- Ba2La2O2Se3 (space group C2/m): GGA-PBEsol average ε∞ 5.702, long-wavelength refractive index n∞ averaged over polarisation directions 2.388
- Cs2I6Po (space group I4/m), +3% biaxial strain in the (001) plane: r2SCAN+D3(BJ)-ATM average ε∞ 4.346, long-wavelength refractive index n∞ averaged over polarisation directions 2.085, signed birefringence (nε − nω) 0.014
- Al5C3N (space group P63mc): AK13 average ε∞ 6.338, long-wavelength refractive index n∞ averaged over polarisation directions 2.518
- Ag2MgS4Si (space group Pmn2_1): GGA-PBEsol average ε∞ 6.063, long-wavelength refractive index n∞ averaged over polarisation directions 2.462
- CsI6InTlY (space group R3): GGA-PBEsol average ε∞ 4.567, long-wavelength refractive index n∞ averaged over polarisation directions 2.137
- Cd4Al2AsPN8 (space group Pm): r²SCAN (remark: doubtful) average ε∞ 5.589, long-wavelength refractive index n∞ averaged over polarisation directions 2.364
- BaGa2S2Te2 (space group Cccm): r2SCAN+D3(BJ)-ATM average ε∞ 5.823, long-wavelength refractive index n∞ averaged over polarisation directions 2.413
- CaSe (space group P6_3/mmc): r²SCAN average ε∞ 4.060, long-wavelength refractive index n∞ averaged over polarisation directions 2.015, signed birefringence (nε − nω) 0.160; vs expt.: CaSe (Fm-3m): refractive index 2.292 (at 555 nm); CaSe (rock-salt, Fm-3m): electronic permittivity 5.04
- Bi2S3 (space group P-42_1c): r²SCAN average ε∞ 9.053, long-wavelength refractive index n∞ averaged over polarisation directions 3.009; vs expt.: Bi2S3 (orthorhombic, Pnma): electronic permittivity 10.9
- Bi2CaLi4 (space group R-3m), on the lattice of Li4CaSb2: GGA-PBEsol (remark: doubtful) average ε∞ 11.91, long-wavelength refractive index n∞ averaged over polarisation directions 3.451
- lithium niobate-type MgO3Ti, +2% biaxial strain in the (10-10) plane, other dimensions held: r2SCAN+D3(BJ) average ε∞ 4.603, long-wavelength refractive index n∞ averaged over polarisation directions 2.145; vs expt.: unstrained MgO3Ti (geikielite (hexagonal), R-3): refractive index 2.19 (mean index)
- Au2Se3Si (space group Cc): GGA-PBEsol (remark: doubtful) average ε∞ 12.73, long-wavelength refractive index n∞ averaged over polarisation directions 3.568
- ordered K0.5Na0.5AuSe (space group Amm2): LDA average ε∞ 5.648, long-wavelength refractive index n∞ averaged over polarisation directions 2.377
- ordered Mg2In0.5Ga0.5SbN4 (space group Pm): r2SCAN+D3(BJ)-ATM average ε∞ 5.318, long-wavelength refractive index n∞ averaged over polarisation directions 2.306
- K2CdBr3Cl (space group Cm): GGA-PBEsol average ε∞ 3.250, long-wavelength refractive index n∞ averaged over polarisation directions 1.803
- Mg2NbN3 (space group Cmcm): r²SCAN average ε∞ 6.073, long-wavelength refractive index n∞ averaged over polarisation directions 2.464
- ordered Mg0.5Cd0.5SiS3 (space group R3): r2SCAN+D3(BJ)-ATM average ε∞ 7.053, long-wavelength refractive index n∞ averaged over polarisation directions 2.656
- GaI4In2Na (space group P2/m), +1.5% uniaxial strain along [001]: GGA-PBEsol (remark: doubtful) average ε∞ 7.227, long-wavelength refractive index n∞ averaged over polarisation directions 2.688
- ordered Al0.25Ga0.75O (space group C2): GGA-PBEsol average ε∞ 4.685, long-wavelength refractive index n∞ averaged over polarisation directions 2.165
- ordered RbAuSe0.25S0.75 (space group Imm2): GGA-PBEsol average ε∞ 4.686, long-wavelength refractive index n∞ averaged over polarisation directions 2.165
- KYSeS (space group C2/m): GGA-PBEsol (remark: doubtful: it relaxed to a cell whose proportions differ from the given one's by over 8%) average ε∞ 5.272, long-wavelength refractive index n∞ averaged over polarisation directions 2.296
- CuScSe2 (space group P-42_1m): r²SCAN (remark: doubtful) average ε∞ 10.90, long-wavelength refractive index n∞ averaged over polarisation directions 3.302
- ordered AuAlSe1.5Te0.5 (space group C2), at 4 GPa: GGA-PBEsol (remark: doubtful) average ε∞ 11.94, long-wavelength refractive index n∞ averaged over polarisation directions 3.456
- Ba2BrGaO3 (space group P4/nmm): GAM average ε∞ 4.144, long-wavelength refractive index n∞ averaged over polarisation directions 2.036, signed birefringence (nε − nω) -0.081
- Ca2GaO6Sb (space group I4/m): r2SCAN+D3(BJ) average ε∞ 3.872, long-wavelength refractive index n∞ averaged over polarisation directions 1.968, signed birefringence (nε − nω) 0.021
- SeSr3Te2 (space group C2/m): GGA-PBEsol average ε∞ 6.000, long-wavelength refractive index n∞ averaged over polarisation directions 2.450
- AuCs2I3Rb2 (space group Cmmm): r²SCAN average ε∞ 2.827, long-wavelength refractive index n∞ averaged over polarisation directions 1.681
- FSeY (space group P4/nmm): LDA (remark: doubtful) average ε∞ 7.411, long-wavelength refractive index n∞ averaged over polarisation directions 2.722
- ordered BeSe0.5Te0.5 (space group I-42d): GGA-PBEsol average ε∞ 6.953, long-wavelength refractive index n∞ averaged over polarisation directions 2.637, signed birefringence (nε − nω) 0.004
- Cs2O3Pb2 (space group I2_13): r²SCAN average ε∞ 4.274, long-wavelength refractive index n∞ averaged over polarisation directions 2.067, signed birefringence (nε − nω) 0.000
- ordered Mg0.4Hg0.2Zn0.4Se (space group I-4m2), at 0.5 GPa: GGA-PBEsol (remark: doubtful) average ε∞ 7.057, long-wavelength refractive index n∞ averaged over polarisation directions 2.656
- Zn6SSe2Te3 (space group Pm): r2SCAN+D4 average ε∞ 7.083, long-wavelength refractive index n∞ averaged over polarisation directions 2.661